First-principles data

the gas-phase dissociative ionization e⁻ + Mg(NEt2)(OH) → Mg(OH) + NEt2⁺ (rearranged) + 2 e⁻ was studied in r2SCAN-D4//ωB97X-D3(BJ) (remark: not checked against measurements), where its 0 K thermochemical threshold energy equals 7.98 eV.
The reaction Y* + 3 F* + 3 C2H6(g) → Y vacancy + Y(C2H5)3(g) + 3 HF(g) at a top Y atom (originally bonded to 8 F) on (010) facet of YF3 (1.66 nm² cell) was studied in r2SCAN+rVV10 (remark: this method missed its lab check on which materials etch), where its ΔE_overall per atom removed equals 14.72 eV.
Within dielectric-dependent r2SCAN hybrid on r2SCAN geometries, Au dopant on the Si lattice site at the positive (interstitial) Frank partial in cubic Si in Fd-3m, cubic (Burgers vector 1/3⟨111⟩, line along ⟨110⟩, fault plane (111), core structure: 5/7 ring, with every atom fourfold, one defect per 15.4 Å of line) (remark: the same calculation in r2SCAN missed its lab check) is found to have a binding energy to the dislocation (positive = attractive) for a mid-gap Fermi level, charge state -1 at the core and 0 in the bulk of 2.08 eV.
Within HSE06 (relaxed in HSE06), one added water molecule (whole or as two hydroxyls) in amorphous In-Zn oxide (In:Zn = 1:5) (remark: a learned potential made the glass; not checked against measurements, and a related check on crystals missed) is found to have a standard deviation over sites beside voids of the energy as two hydroxyls less that as the whole molecule of 0.13 eV.
fcc Al(100) with one adsorbed Cl atom per cell (128 Å² surface cell) was studied in r2SCAN + Boltzmann transport (remark: this method missed its lab check), where its degree of diffuse electron scattering, 1 - p (0 when purely specular) equals 0.133, its surface-scattering contribution to the resistivity–thickness product per surface, thick-film limit equals 1.50 μΩ cm nm, its diffuse scattering cross section per defect equals 7.5 Å² and its increase in ρt over the clean surface, normalized to 1 defect per nm² equals 0.85 μΩ cm nm.
The reaction BuCCH → C6H9* + H* (by C-H scission, on the surface's metal atoms; BuCCH = 1-hexyne) on TiN (100), bare (1.16 nm² cell) was studied in rev-vdW-DF2//r2SCAN+rVV10 (remark: r2SCAN+rVV10 missed its lab check on barriers), where its activation barrier from the adsorbed state equals 1.08 eV and its ETS relative to the separated reactants equals 0.30 eV.
Within B3LYP-D4/C-PCM with no outer waters, aqueous [Ba(NH3)(H2O)8]²⁺ (capped square antiprismatic, singlet) is found to have a length of the O–H bond to the most positive H atom of 0.970 Å, a zero-point energy correction of 579.3 kJ mol⁻¹ and a ligancy of Ba of 9.
Within r2SCAN, substitutional Sb on the Si site at the Si-terminated CoSi2(111)/β-Si3N4(0001) coincidence interface (one solute atom per 0.49 nm², matched at 4:1 surface cells, rotated by 0°, Si3N4 strained by -1.2% and -1.2%) (remark: not checked against measurements; an idealized interface, with no sites tried inside the Si3N4; the fracture surfaces are metastable) is found to have a surface segregation energy of a substitutional solute from bulk CoSi2 onto the CoSi2 fracture surface (< 0 when bound) of -2.41 eV.
An O atom (bonded to 1 In and 2 Ga; 3.25 Å from the defect) (the lower in shift of 2 such) at an O vacancy (charge +2; the missing O was bonded to 2 In and 1 Ga; nearest metals Ga at 2.0 Å, In at 2.0 Å, In at 2.9 Å, In at 3.4 Å and Ga at 3.5 Å) in In-Ga-Zn oxide (amorphous, 1:2:1 metal atomic ratio) was studied in r2SCAN (remark: not checked against measurements; a learned potential made the glass; includes a lasting rearrangement of the glass; without the cell's charged background, about 0.2 eV higher per unit of positive charge; with the core hole its sign may differ), where its O 1s binding energy shift in the initial-state approximation, relative to the O mean in the pristine film equals 0.20 eV and its O 1s binding energy shift without final-state effects, relative to the same atom in the absence of the defect equals 0.09 eV.
Within optB88-vdW//rev-vdW-DF2, the CHCCHCHCC* + O* → CCCHCHCC* + OH* step on the (111) surface of Mo (remark: not checked against measurements) is found to have a reaction energy at infinite separation of the adsorbed species of 0.38 eV.
Within DD-PBE0 + transition-state theory with r2SCAN prefactors, a V_O filled by one H in amorphous Ga-Zn-O, Ga:Zn = 1:1 (mean over sites) (remark: a learned potential made the glass; not checked against measurements) is found to have a log10 of the jump rate in Hz at 100 °C, lowest-barrier H hop between metal neighbours, charge state +1 of -12.2, a log10 of the jump rate in Hz at 250 °C, lowest-barrier H hop between metal neighbours, charge state +1 of -4.9 and a log10 of the jump rate in Hz at 400 °C, lowest-barrier H hop between metal neighbours, charge state +1 of -0.8.
Within RPBE on rescaled r2SCAN geometries, a self-supporting film (orientation (111), thickness 3.07 nm) of cubic Al3 Sc1 in Pm-3m, cubic (13 atomic layers, with 3.5 H atoms/nm² adsorbed in an ordered layer on the top face, 300 K, current along [10-1]) (remark: not checked against measurements) is found to have a ballistic conductance per unit width of 14.6 G₀/nm, a specific ballistic conductance Gb/A of 0.366 ×10¹⁵ S/m², a per-area ballistic conductance ratio (G/A)/(G/A)_bulk of 0.651, a σ/σ_bulk (same constant τ) of 0.465 and a fraction of the adsorbate-free film's ballistic conductance along the same lattice direction of 0.971.
Hydrogen in an interstitial position in cubic Ag in Fm-3m, cubic was studied in LAK + defect scattering theory, where its Δρ0/c in the dilute limit equals 2.81 μΩ cm per at.%.
Within optB88-vdW//r2SCAN+rVV10, butanethiol adsorbed on 4H-SiC(0001), with one OH on each top Si atom (0.98 nm² cell) (remark: not checked against measurements; on the hexagonally stacked one of this polytype's two terraces) is found to have an E_ads of the molecule (negative = bound) of -0.64 eV.
Within RPBE//r2SCAN+rVV10, the etch step *TaCl3 + *Cl → TaCl4(g) (the Ta is an adatom, and takes Cl from the terrace) on Ta(110) with 0.8×10¹⁴ cm⁻² Cl adsorbed on the terrace (1.23 nm² cell) (remark: not checked against measurements; its electronic state is in doubt) is found to have a reaction energy with the products still adsorbed of 0.60 eV.
Within HSE06, hydrogen in an interstitial position in hexagonal BN is found to have a shortest H–N bond length, q = +1 of 1.05 Å and a shortest H–B bond length, q = -1 of 1.21 Å.